DFT results

At the HSE06 on r2SCAN+rVV10 geometries level, tetragonal P42/nmc HfO2 with Si substituting 6.25% of the cations (+3% biaxial strain relative to the polar phase's (001) plane, lowest-energy orientation for this phase, one Hf30Si2O64 SQS cell) (remark: the same calculation in r2SCAN+rVV10 missed its lab check; the tetragonal cell is distorted, and is tetragonal only on average) shows a relative energy ΔE (vs. monoclinic film) of 62.9 meV per formula unit.
According to r2SCAN+rVV10, HfO2:Al (Pca2₁, 6.25% cation-site substitution, 1.56% of O sites vacant for charge balance) (+3% biaxial strain relative to the polar phase's (111) plane, lowest-energy orientation for this phase, one Hf30Al2O63 SQS cell) (remark: not checked against measurements; the best-oriented polar phase is strongly distorted) has a relative energy ΔE (vs. monoclinic film) of 41.9 meV per formula unit.